DFT results

(101) surface of α-cristobalite SiO₂ with a single-silanol density of 4.9 nm⁻², N atom (in C6H19N3Sb; bonded to 2 C and Sb; accepting an H bond from O) of reacted Sb(NMe2)3 (turned into C6H19N3Sb (with H from the slab, on O)), adsorption density 0.61 nm⁻² by r2SCAN+rVV10 (remark: other products may be lower) => bond length N-C 1.46 Å, bond length N-Sb 2.09 Å, hydrogen-bond length from H to its acceptor (accepted from O) 1.62 Å, height above the adsorbate-free surface's top heavy atom 1.8 Å
bare Ir(111) slab, N atom (bonded to 2 C and Hf; one of 2 alike) of intact adsorbed Hf(NMe2)4, adsorption density 0.98 nm⁻² by r2SCAN+rVV10 => bond length N-C 1.45 Å, bond length N-Hf 2.05 Å, height above the adsorbate-free surface's top heavy atom 3.7 Å
amorphous Si₃N₄ with NH₂ and NH surface densities of 4.3 and 4.3 nm⁻², respectively, N atom (bonded to 2 C and Zr; one of 3 alike) of intact adsorbed Zr(NMe2)4, adsorption density 0.86 nm⁻² by r2SCAN+rVV10 (remark: one small patch, and a learned potential made the glass; the surface is metastable, as it has a lower form; partly dissociated, with a bond stretched by over 18%; a bond of the surface opens) => bond length N-C 1.45 Å, bond length N-Zr 2.08 Å, height above the adsorbate-free surface's top heavy atom 3.3 Å
unpassivated silicon (100) in the p(2×2) tilted-dimer structure, N atom (in C2H6N; bonded to 2 C, and to Si of the surface) of the adsorbed product of the step SiMe3(NMe2) → SiMe3* + NMe2*, adsorption density 0.85 nm⁻² by r2SCAN+rVV10 (remark: the product may have lower forms) => bond length N-C 1.45 Å, bond length N-Si (to the surface) 1.73 Å, height above the adsorbate-free surface's top heavy atom 1.4 Å